DFT results

- Ge (Fd-3m), Sb on Ge's site at the intrinsic stacking fault on (111), charge 0, with its carrier, as in a heavily doped crystal: r2SCAN (VASP) net atomic charge of Sb from Bader analysis, site nearest the fault plane 0.0 e, distance from Sb on the site closest to the fault plane to its nearest Ge neighbor 2.638 Å, off-center displacement of Sb at the site closest to the fault plane 0.00 Å, Bader charge of Sb far from the fault 0.0 e, d_min(Sb–Ge) far from the fault 2.635 Å, distance of the Sb atom from its ideal site in the bulk-like region far from the fault 0.00 Å